DFT results

[LDA (VWN)] trigonal NiCuAl (space group P3m1): average DOS within approximately ±0.2 eV of the Fermi level = 0.518 states/eV per atom, mean Fermi velocity ⟨v_F⟩ = 5.015 10⁵ m/s
[PBE] hcp Cu: average DOS within approximately ±0.2 eV of the Fermi level = 0.333 states/eV per atom
[TPSS] monoclinic HfZr2WC4 (space group Cm): average DOS within approximately ±0.2 eV of the Fermi level = 0.291 states/eV per atom
[PBEsol] rhombohedral ZrNb4C2N3 (space group R3m), +0.8% biaxial strain parallel to (0001): average DOS within approximately ±0.2 eV of the Fermi level = 0.409 states/eV per atom, strain energy E_s = 2.049 meV/atom, mean in-plane stress σ_∥ (positive = tensile) = 3.740 GPa
[PBE] hexagonal K6CTe (space group P-6m2) (remark: doubtful): average DOS within approximately ±0.2 eV of the Fermi level = 0.425 states/eV per atom
[LDA] monoclinic Ti5Nb3 (space group Pm): average DOS within approximately ±0.2 eV of the Fermi level = 1.231 states/eV per atom
[LDA] WN (space group P63mc): average DOS within approximately ±0.2 eV of the Fermi level = 0.668 states/eV per atom, mean Fermi velocity ⟨v_F⟩ = 4.019 10⁵ m/s
[PBE] WReTe4, ultrathin sheet: average DOS within approximately ±0.2 eV of the Fermi level = 0.336 states/eV per atom
[PBEsol] hexagonal InPbSi (space group P6_3/mmc), at 1 GPa: average DOS within approximately ±0.2 eV of the Fermi level = 0.423 states/eV per atom
[r²SCAN] KErH2 (space group P-3m1): average DOS within approximately ±0.2 eV of the Fermi level = 0.660 states/eV per atom, mean Fermi velocity ⟨v_F⟩ = 1.489 10⁵ m/s, electron spin polarization in an energy window around E_F = -74.96 %, maximum spin magnetic moment on a single atom = 2.852 Bohr magnetons
[PBE+D3(BJ)] Cu2ZnSnO4 (space group P4mm), at 2 GPa: average DOS within approximately ±0.2 eV of the Fermi level = 0.318 states/eV per atom
[optB88-vdW] YVCu2Si4 (space group P4mm): average DOS within approximately ±0.2 eV of the Fermi level = 0.396 states/eV per atom
[LDA] Mn2Sb2Te5 (space group P-3m1), no spin: average DOS within approximately ±0.2 eV of the Fermi level = 1.008 states/eV per atom
[r²SCAN] hexagonal TiAs (space group P6_3/mmc): average DOS within approximately ±0.2 eV of the Fermi level = 0.467 states/eV per atom
[revPBE] Mn6ZnGeC2 (space group P4/mmm): average DOS within approximately ±0.2 eV of the Fermi level = 0.702 states/eV per atom, electron spin polarization in an energy window around E_F = -36.33 %, maximum spin magnetic moment on a single atom = 1.751 Bohr magnetons
[r²SCAN] orthorhombic Ag4Cu3Al (space group Pmm2), +2% biaxial strain parallel to (100): average DOS within approximately ±0.2 eV of the Fermi level = 0.290 states/eV per atom, strain energy E_s = 5.275 meV/atom, mean in-plane stress σ_∥ (positive = tensile) = 3.132 GPa
[PW91] tetragonal RuCoSi4 (space group P4/mmm), at 4 GPa: average DOS within approximately ±0.2 eV of the Fermi level = 0.420 states/eV per atom
[LAK] cubic Zn4VN4 (space group P-43m): average DOS within approximately ±0.2 eV of the Fermi level = 0.223 states/eV per atom, electron spin polarization in an energy window around E_F = 100 %, maximum spin magnetic moment on a single atom = 1.076 Bohr magnetons
[PBE+D3] GeSiCSn (space group Pmm2), at 8 GPa: average DOS within approximately ±0.2 eV of the Fermi level = 0.242 states/eV per atom, mean Fermi velocity ⟨v_F⟩ = 9.034 10⁵ m/s
[PBE+D3(BJ)] 1T-VSe2, in the unit cell of PtSe2: average DOS within approximately ±0.2 eV of the Fermi level = 1.156 states/eV per atom, mean Fermi velocity ⟨v_F⟩ = 2.124 10⁵ m/s, electron spin polarization in an energy window around E_F = 77.35 %, maximum spin magnetic moment on a single atom = 1.418 Bohr magnetons, direction-averaged Drude plasma frequency = 3.401 eV, ab-plane unscreened plasma frequency = 3.746 eV
[PW91] monoclinic CoCu3Al5 (space group P2/m), at 4 GPa: average DOS within approximately ±0.2 eV of the Fermi level = 0.425 states/eV per atom, electron spin polarization in an energy window around E_F = -3.78 %
[LDA] β-brass (ZnCu) (space group Pm-3m): average DOS within approximately ±0.2 eV of the Fermi level = 0.253 states/eV per atom, mean Fermi velocity ⟨v_F⟩ = 12.79 10⁵ m/s
[PBEsol] tetragonal K2CoNiF6 (space group P4/mmm) (remark: doubtful: a missing or small moment may come from starting with too little spin, or none): average DOS within approximately ±0.2 eV of the Fermi level = 0.492 states/eV per atom
[rSCAN] orthorhombic TaNbN2 (space group Imm2): average DOS within approximately ±0.2 eV of the Fermi level = 0.042 states/eV per atom
[PBEsol] orthorhombic Pd4Co2Si3 (space group Amm2), spin-unpolarized: average DOS within approximately ±0.2 eV of the Fermi level = 0.664 states/eV per atom, energy relative to the ferromagnetically initialized state = 6.46 meV per Co atom
[PBEsol] cubic Li2AgSn (space group Fm-3m): average DOS within approximately ±0.2 eV of the Fermi level = 0.285 states/eV per atom, mean Fermi velocity ⟨v_F⟩ = 10.81 10⁵ m/s, polycrystalline shear modulus in the Voigt-Reuss-Hill approximation = 18.86 GPa, Young's modulus (Voigt–Reuss–Hill average) = 50.07 GPa, elastic stiffness c11 = 53.10 GPa, elastic stiffness c12 = 46.09 GPa
[PBEsol] tetragonal Sc6GaC2Bi (space group P4/mmm), uniaxial strain ε = +2% along [001]: average DOS within approximately ±0.2 eV of the Fermi level = 0.513 states/eV per atom, strain energy E_s = 4.665 meV/atom, longitudinal stress in uniaxial tension (+) or compression (−) = 4.155 GPa
[optB88-vdW] cubic ZrSe2 (space group Fm-3m): average DOS within approximately ±0.2 eV of the Fermi level = 0.691 states/eV per atom, mean Fermi velocity ⟨v_F⟩ = 2.549 10⁵ m/s, ΔE relative to P21/c = 235.5 meV/atom
[PBE+D3(BJ)] orthorhombic BaZrTe6 (space group Amm2), -0.75% biaxial strain parallel to (001) (remark: doubtful): average DOS within approximately ±0.2 eV of the Fermi level = 0.343 states/eV per atom
[PBEsol] Hf2Nb2CrN5 (space group I4/mmm), +2.4% biaxial strain in the (001) plane: average DOS within approximately ±0.2 eV of the Fermi level = 0.423 states/eV per atom, electron spin polarization in an energy window around E_F = 0.57 %, maximum spin magnetic moment on a single atom = 2.524 Bohr magnetons, strain energy E_s = 21.40 meV/atom, mean in-plane stress σ_∥ (positive = tensile) = 13.04 GPa
[PBE] rhombohedral In2NAs (space group R3m): average DOS within approximately ±0.2 eV of the Fermi level = 0.139 states/eV per atom
[PBEsol] tetragonal ThInTe (space group P4/nmm), in the unit cell of ThBiTe: average DOS within approximately ±0.2 eV of the Fermi level = 0.586 states/eV per atom, polycrystalline shear modulus in the Voigt-Reuss-Hill approximation = 30.39 GPa, Young's modulus (Voigt–Reuss–Hill average) = 77.08 GPa, elastic stiffness c11 = 89.17 GPa, elastic stiffness c12 = 53.93 GPa, elastic stiffness c13 = 35.76 GPa